At the r2SCAN+rVV10 level, one S atom on free-standing graphene with a six-atom hole (one ring) whose 6 rim atoms each carry one H (at the transition state for passing through) shows a total magnetization of 0.00 Bohr magnetons.
According to HSE06, B in an interstitial position in ZnO (q = +3) (remark: rough, as an atom is too loosely held to be harmonic) has a longitudinal spring constant between boron and its nearest oxygen atom among the neighbors of its relaxed and initial positions of 24.6 eV/Å², a B–O bond-stretching force constant k (2nd–3rd closest O among the neighbours of B and of its original site) of 22.6 eV/Å², a longitudinal spring constant between boron and its nearest zinc atom among the neighbors of its relaxed and initial positions of 5.4 eV/Å², a B–Zn stretching force constant for the 2nd nearest Zn atom among the neighbors of B and of its initial site of 4.5 eV/Å² and a stretching constant k(B–Zn) for the 3rd nearest Zn among atoms neighboring B or its starting site of 3.6 eV/Å².
According to r2SCAN+rVV10//rev-vdW-DF2, SiH3SiHSiH3 adsorbed on Si-terminated C54-TiSi2(111) precovered with 3.9 (Cp) per nm² (lateral cell area: 1.82 nm²) (remark: the same calculation in rev-vdW-DF2 missed its lab check on clean surfaces; the layer rearranges into a higher form than its reference, and a lower one may exist; the layer has a lower arrangement that the search missed) has a formation energy with SiH4(g) and H2(g) as reference states of 0.84 eV.
At the LDA level, wurtzite GaN co-doped with Ca (8.33% of cation sites) and Nb (4.17% of cation sites) (stress-free, Ga42Ca4Nb2N48 SQS supercell, one configuration, monodomain) (remark: the same calculation in r2SCAN+rVV10 missed its lab check) shows a d33 of 5.1 pm/V, a d31 of -2.4 pm/V, a d15 of -3.9 pm/V and an effective piezoelectric coefficient d33,f of a clamped film along c of 3.36 pm/V.
At the r2SCAN-D4/SMD//B3LYP-D4 level, the aqueous reaction H3PO4 + [SiF3(OAl(OH)3)]⁻ → SiF3(OP(O)(OH)2) + [Al(OH)4]⁻ (undissociated molecules at 1 mol/L in pure water, no explicit solvent) (remark: checked against only a few measurements) shows a reaction Gibbs energy ΔrG at 25 °C of 66.3 kJ mol⁻¹.
According to harmonic transition-state theory on rev-vdW-DF2, the reaction HCO* → CH* + O* on Rh(100) (remark: this method missed its lab check on barriers) has a 200 °C forward rate constant, log10(k/s⁻¹) of 2.2, a 300 °C forward rate constant, log10(k/s⁻¹) of 4.1, a 400 °C forward rate constant, log10(k/s⁻¹) of 5.5 and a log10 of the reverse reaction rate per site in s⁻¹ at unit coverages and 300 °C of 1.2.
At the HISS + transition-state theory with a kT/h prefactor level, an intact O site in the near-interface region of HfO2 on Si(001) (1.2 Å into the amorphous HfO2 from interface 2, the lower (001) face of Si against HfO2, total charge +1, reaction: H in a bond of the channel → H on the interface's O) (remark: one path at one site in one model; the reactants have a lower arrangement; not checked against measurements) shows a decadic logarithm of the forward rate constant in 1/s, corrected for zero-point energy, at 125 °C of -3.1 and a decadic logarithm of the forward rate constant in 1/s, corrected for zero-point energy, at 400 °C of 3.7.
According to HSE06, a complex of a F-on-O substitution and a Ge-on-Al substitution in α-Al2O3 (charge +1, spin 1/2, about C1 symmetry, nucleus: O with 3 Al at 1.85 to 1.99 Å and 1 Ge at 1.89 Å, 1.89 Å from the atom with the most spin) (remark: this charge is never the stable one) has a smallest-magnitude principal value of the ¹⁷O hyperfine tensor of -76.3 MHz, a ¹⁷O HFC principal value Aii (second largest in magnitude) of -76.4 MHz, a principal component of A(¹⁷O) with the largest absolute value of -133 MHz and a core spin-polarisation contribution to A_iso(¹⁷O) of 14.2 MHz.
According to TASK on r2SCAN geometries, the P-4m2 phase of GaAlAs2 in which silicon substitutes for 6.25% of the arsenic atoms (1.4×10²¹ dopants per cm³) (ordered alloy, periodically repeated neutral dopants, lattice constants fixed at the undoped r2SCAN values, no SOC) (remark: not checked against measurements) has an energy of the lowest VBM-derived level in the doped crystal relative to the undoped VBM of -0.694 eV, a spectral weight of the lowest VBM-derived level of 8 %, an energy of the second-lowest VBM-derived level in the doped crystal relative to the undoped VBM of 0.206 eV, a VBM spectral weight (second split component from the bottom) of 46 %, a shift upon doping of the third-lowest split VB-edge level of 0.264 eV and a third-lowest split VB-edge level spectral weight of 45 %.
At the r2SCAN + T-matrix level, a Mg-on-C substitution in 3C-SiC in F-43m, cubic (neutral, Mg relaxed off-center, resembling a vacancy-interstitial pair) (remark: not checked against measurements) shows a first (lowest) phonon-scattering resonance frequency, from phase shifts, whether sharp or broad of 5.5 THz.
At the ωB97X-D3(BJ) level, the gas-phase conversion of WOCl3I to WOCl2I2 via protonolysis by HI with release of HCl shows a S(products) − S(reactants) at 298 K and 1 bar of -8.1 J/(mol K) and a ΔZPE_rxn of 1.7 kJ mol⁻¹.
According to rev-vdW-DF2//r2SCAN+rVV10, the reaction Al* + F* + SiBr4(g) → AlBr* + SiFBr3(g) at a top Al atom (originally bonded to 6 F) on sixfold-coordinated site on the α-AlF3 (01-12) surface (A = 1.92 nm² per surface cell) (remark: not checked against measurements) has a reaction energy of the ligand's uptake of -0.10 eV.
At the PBEsol on rescaled r2SCAN geometries level, the S–vacancy complex in Ti in P6_3/mmc, hexagonal (remark: not checked against measurements) shows a base-10 logarithm of the number of vacancies per host atom needed to bind half of the sulfur atoms at 100 °C of -23.9, a base-10 logarithm of the number of vacancies per host atom needed to bind half of the sulfur atoms at 400 °C of -13.7 and a base-10 logarithm of the number of vacancies per host atom needed to bind half of the sulfur atoms at 800 °C of -9.1.
At the HSE06 ΔSCF on r2SCAN+rVV10 geometries level, a surface Hf atom (bonded to 6 O, and to F of the adsorbate; 1.6 Å below the adsorbate-free surface's top heavy atom) beside reacted F2 (split into F (on N) and F (on Hf)) on monoclinic HfO2(001) after amination, with bridge-bonded NH2 at 3.8 nm⁻² and bridge-bonded OH at 3.8 nm⁻² (adsorbed at a surface density of 0.95 × 10¹⁴ per cm²) (remark: its lab check passed, but had no case like this; the surface is metastable, as it has a lower form; other products may be lower; less sure for a transition metal in a compound) shows a ΔBE(Hf 4f7/2) vs. the substrate peak of 0.23 eV.
According to ωB97M-V/SMD//B3LYP-D4, the intermediate in the aqueous cleavage of the Sn-O bond of Sn(CH3)(OH)2-OSn(OH)2CH3 (a cluster model of a tin-oxo resist) by HF with H3O⁺ (3 further explicit waters, etchant at 1 mol/L, its parts already together, a path on which the metal first binds the new group; at this point: with the bond whole and a new group other than water on the metal) has a bond order (Wiberg) of the Sn–O linkage to the departing fragment of 0.36.
At the r2SCAN level, an O atom (bonded to 3 In and 1 Zn; 3.14 Å from the defect) at an O vacancy holding one H (charge -1; as H on metal; the missing O was bonded to 4 In; nearest metals In at 2.0 Å, In at 2.0 Å, In at 2.5 Å, In at 2.5 Å and Zn at 3.4 Å) in amorphous In-Ga-Zn oxide (In:Ga:Zn = 10:1:1) (remark: such values missed their lab check; a learned potential made the glass; it may ionize in a larger cell; metals trap two of the electrons, and in HSE06 such forms are almost never as stable as charge +1) shows a ¹⁷O quadrupolar coupling constant C_Q of 2.11 MHz and a quadrupolar asymmetry of 0.29.
At the r2SCAN level, a complex of a N-on-O substitution and an In vacancy in ZnGaInO4 in P2/m, monoclinic (Ga and Zn ordered in rows, charge +1, C1 symmetry, local vibrational mode: the 2nd highest of 3 found about its light atoms, an asymmetric O-N-O stretch) (remark: its lab check passed, but had no case like this; the defect has a further local mode, which wasn't calculated) shows a harmonic ¹⁴N → ¹⁵N isotope shift for the defect N atom of -14.7 1/cm.
According to HSE06, Pt on Mo's site in 2H-MoSe2 in P63/mmc has a highest thermodynamically stable charge state of 1 e.
At the RPBE//rev-vdW-DF2 level, the reaction Mo((CH3)3CN)2(N(CH3)2)2* → Mo((CH3)3CN)(N(CH3)2)2* + (CH3)3CN* on Si-terminated tetragonal MoSi2(112) precovered with 4.8 CH3 per nm² (lateral cell area: 1.65 nm²) (remark: the surface itself rearranges; the layer rearranges into a higher form than its reference, and a lower one may exist; getting through the layer probably has a higher barrier; no saddle, and the path may rise further; the reactant is unbound in this method, so this means little) shows an activation energy along the proposed path, from the adsorbed reactant of 8.08 eV.
According to HSE06, Mg on Hf's site next to Ta on Hf's site in HfZrO4 in Pc (polar orthorhombic phase, Hf and Zr in alternate (001) planes, charge -2, spin 1/2, about C1 symmetry, nucleus: Hf with 7 O at 2.04 to 2.27 Å, 3.8 Å from the atom with the most spin) (remark: hardly checked against measurements for such a metal; the isotropic part lacks core polarization) has an isotropic component of the ¹⁷⁷Hf hyperfine tensor of 2.10 MHz and an axial part (A∥ − A_iso)/2 of the ¹⁷⁷Hf hyperfine tensor of 0.34 MHz.
According to B3LYP-D4/C-PCM, the second intermediate in the aqueous cleavage of the Si-Si bond of SiF3-SiF3 (a cluster model of silicon) by F⁻ (3 further explicit waters, etchant at 1 mol/L, associative path; at this point: adduct) has a d(Si–Si) for the bond to the leaving group of 2.383 Å, a new Si–O bond length of 1.944 Å and an angle between the newly formed bond and the leaving-group bond of 85 deg.
At the RPBE + dilute-defect thermodynamics with r2SCAN vibrations level, W_Si–Si_i complex in W5Si3 in I4/mcm, tetragonal (most stable configuration found) (remark: not checked against measurements) shows a log10 ceq (per lattice site) at 400 °C, stoichiometric composition of -31.8, a lg cd at thermal equilibrium, 400 °C, +0.2 at.% Si off stoichiometry, cd per lattice site of -33.0 and a lg cd at thermal equilibrium, 400 °C, +0.2 at.% W off stoichiometry, cd per lattice site of -31.3.
At the rev-vdW-DF2 level, the reaction Sc(MeCp)2* + H* → Sc(MeCp)* + MeCpH* on Sc/Si-terminated ScSi(010) (axes c < a < b) (MeCpH: 1-methylcyclopentadiene) (remark: this method puts whole depositions too far uphill) shows a reaction energy E_rxn, non-interacting separate adsorbates of 1.85 eV.
At the RPBE//rev-vdW-DF2 level, the reaction SiCl4* → SiCl3* + Cl* on Ni/Si-terminated NiSi(111) precovered with 7.8 Ni per nm² (1.16 nm² cell) (remark: DFT didn't follow the whole path; it binds differently on the clean surface) shows a transition-state energy relative to that on the clean surface, both referenced to the gas phase of -0.72 eV.
According to PBEsol (partly with r2SCAN force constants) + T-matrix and Boltzmann transport, Ti in an interstitial position in cubic BAs (defect conc. 1E20/cm3, q = +1, 3 unpaired e⁻, excl. free-carrier scattering) (remark: the same calculation in r2SCAN missed its lab check on dopants that give free carriers; leaves out scattering by the defect's spin or reorientation) has a lattice thermal conductivity at 300 K with defect scattering from force-constant changes only (defect mass neglected) of 139 W/m-K.
According to r2SCAN with semicore states, a Ga atom (bonded to 5 O at 1.88 to 2.04 Å) in non-crystalline In-Ga oxide of metal composition In:Ga = 3:1 (sample 8, generated by quenching, no defect introduced) (remark: such values missed their lab check; a learned potential made the glass) has a ⁷¹Ga quadrupolar coupling constant C_Q of 20.0 MHz.
At the harmonic transition-state theory on optB88-vdW//rev-vdW-DF2 level, the dissociation of adsorbed SiCl4 into adsorbed SiCl3 and Cl on CH2CHCH2-precovered Co/Si-terminated CoSi(100) (3.4 CH2CHCH2/nm²) (lateral cell area: 1.17 nm²) (remark: the same calculation in rev-vdW-DF2 missed its lab check on clean surfaces' barriers; the layer rearranges into a higher form than its reference, and a lower one may exist; may be too fast, as any rise to the separated fragments isn't counted) shows a 200 °C forward rate constant, log10(k/s⁻¹) of 2.7, a 300 °C forward rate constant, log10(k/s⁻¹) of 4.4, a 400 °C forward rate constant, log10(k/s⁻¹) of 5.7 and a log10(reaction probability per collision from the gas) at 300 °C, site blocking by the layer ignored of -6.9.
At the HSE06 on r2SCAN geometries level, an O atom (bonded to 3 Ga; 2.11 Å from the defect) at an O vacancy holding one H (charge +1; as H on metal; the missing O was bonded to 1 In and 2 Ga; nearest metals Ga at 1.8 Å, Ga at 1.9 Å, In at 2.1 Å, Ga at 3.0 Å and Ga at 3.3 Å) in non-crystalline In-Ga oxide of metal composition In:Ga = 1:2 (remark: such values missed their lab check; a learned potential made the glass) shows a ¹⁷O quadrupolar coupling constant C_Q of 4.92 MHz.
At the DD-PBE0 on HSE06 geometries level, a complex of a F-on-O substitution and a N-on-O substitution in cubic Y2O3 (charge -1, spin 1/2, about C1 symmetry, nucleus: Y with 5 O at 2.22 to 2.35 Å and 1 F at 2.43 Å, 4.02 Å from the atom with the most spin) (remark: this charge is never the stable one) shows a net spin within the atom's Voronoi cell of 0.133 electrons.
At the vdW-DF2 level, the O3 + bare WC(0001) (W-terminated) system (coverage 1.14 per nm², reacted: split into 3 × O (on W), 2 O-O bonds opened) shows a shortest bond from adsorbate O to surface W of 2.08 Å.
At the HSE06 ΔSCF level, a Si atom (bonded to 2 Si at 2.33 to 2.34 Å and 1 Ge at 2.38 Å; 0.0 Å from the defect's centre; 0.7 Å into the Si0.5Ge0.5 from the interface) at a Si dangling bond (backed by two Si and one Ge, a model of the Pb1 centre) (charge -1; 0.7 Å into the Si0.5Ge0.5 from the interface) in a stack of SiO2 on Si0.5Ge0.5(001) strained to Si (remark: atoms' shifts narrowly missed their lab check; one small model of the interface; the alloy is an ordered stand-in; the frozen core made Si's shifts 12% too large in test molecules) shows a Si 2p XPS peak shift towards higher binding energy from the mean peak position inside defect-free Si0.5Ge0.5 of -1.63 eV.
According to rev-vdW-DF2, a ferromagnetic Ni(100) slab with one Hf-for-Ni substitution 1.7 Å below the surface (remark: this method missed its lab check on pure metals) has a Hf_Ni defect formation energy (μ_Hf from solid Hf, μ_Ni from ferromagnetic bulk Ni) of -1.44 eV and an energy of segregation from the corresponding site 5.2 Å deep to this site (negative if favorable) of -0.16 eV.